formula, space group, system, method, remark, result
Fe₄Ni₃, R3m, "(11-20) facet, thickness t = 6.2 Å", r2SCAN, -, density of states within about 0.2 eV of the Fermi level 0.723 states/eV per atom; spin polarisation near the Fermi level -65.39 %; largest spin moment on one atom 3.238 μB
FrRb₂TaTe₄, I-42m, "(100) facet, thickness t = 8.7 Å", HISS, -, electron affinity 3.13 eV
Sr3Rh2Zn, R-3c, "neutral Zn vacancy, 24-atom cell, from the pure elements", r2SCAN, -, defect formation energy 1.47 eV
RhAsTe, Pca2₁, "(010) facet, thickness t = 12.3 Å", HSEsol, -, ionization energy 5.30 eV
TaW₃S₂Se₆, Pmm2, "neutral vacant W site (site 2 of 3), 24-atom host supercell", rev-vdW-DF2, -, density of states within about 0.4 eV of the Fermi level 0.292 states/eV per atom
Fe₅Sn, P-3m1, "(10-10) facet, thickness t = 14.2 Å", PBEsol, -, net moment 1.94 μB/atom
Ba₅CaMg₄, P4/mmm, "(101) facet, thickness t = 4.2 Å", N12, -, theoretical band gap 0.00 eV
Ti₆AuAs₂, P-62m, "(10-10) facet, thickness t = 12.1 Å", PBEsol, -, surface energy 2.08 J/m2
Pt2CuIn4, R-3m, -, PET-OMAD-S (machine-learned potential), -, lowest optical phonon at the zone centre (negative if imaginary) 55.28 cm⁻¹
MgSc₂Zn, P4/mmm, -, PBEsol, -, energy of formation -0.20 eV/atom
Li₂BaCaP₂, P-3m1, "(11-20) facet, thickness t = 11.0 Å", sX-LDA, -, ionization energy 3.72 eV
Ca₂Rh₂Sb, C2/c, "(100) facet, thickness t = 9.6 Å", PBEsol, -, work function 3.37 eV
MgCd3Hg3S7, P1, "Al substituting for Cd (site 1 of 3), 1 in 6", HSE06, -, substitution energy -0.23 eV
CaLaCuGa, F-43m, "(110) facet, thickness t = 10.2 Å", LDA, doubtful: it includes the strain energy of another functional's geometry, surface energy 0.89 J/m2
γ-nickel orthosilicate, -, "F on the O site, 1 of 16 replaced", r2SCAN, -, lattice constant a 8.101 Å; mean distance from the doped site to its nearest neighbour 1.595 Å; change in volume per atom 2.056 %
CuSnSbSe₃, P2₁/m, "(010) facet, thickness t = 6.0 Å", HSE06, -, theoretical band gap 1.25 eV
BeCd₄Te₅, Imm2, "(100) facet, thickness t = 8.9 Å", PBEsol, -, ionization energy 5.32 eV
6H-SiC, P63mc, "Cd substituting for Si (site 3 of 3), 1 in 24", PET-OMat-S (machine-learned potential), -, substitution energy 5.59 eV
dinickel silicide, Pmmn, "(010) facet, thickness t = 3.8 Å", PBEsol, -, density of states within about 0.2 eV of the Fermi level 1.045 states/eV per atom
PdIn2, I4/mcm, -, LDA, -, energy of formation -0.43 eV/atom
HfCuZn, P-62m, "(10-10) facet, thickness t = 17.5 Å", PBEsol, -, work function 3.98 eV
Nb₂IrSi₂, P4/mbm, -, PET-OMat-S (machine-learned potential), without LO-TO splitting, top optical phonon 467 cm-1
Y₆MoO₁₂, R-3, "Ti on the Y site, 1 of 12 replaced", r2SCAN, "doubtful: differences from other cells or methods may come from unequal k-meshes, smearings or other settings", largest spin moment on one atom 0.570 μB
CsLi₂BiBr₆, R-3, "Pd on the Li site, 1 of 6 replaced", r2SCAN, -, net spin moment of the cell 1 μB; largest spin moment on one atom 0.720 μB